Calculated properties

When a neutral Cu-on-Si antisite (site 1 of 4) in La2NiCuSi4 in Amm2 (32-atom cell, from the pure elements) is calculated with MACE-MPA-0 (machine-learned potential), the defect formation enthalpy ΔH_f is 0.85 eV. When a neutral bismuth antisite on the strontium site (BiSr) in Sr2Bi2O2Te3 in C2/m (calculated in a cell of 27 atoms) is calculated with DFT-HSE06, the calculated largest gap near E_F is 1.195 eV and the calculated HOMO-LUMO gap is 0.000 eV. We ran SG4 on the (100) face of gamma-tellurium(IV) oxide in P212121 (thickness t = 10.7 Å) and found that its VBM depth below vacuum is 6.51 eV. We ran DFT-PBEsol on FeCo6Pd in P3m1 and found that its volume is 11.1 Å³ per atom.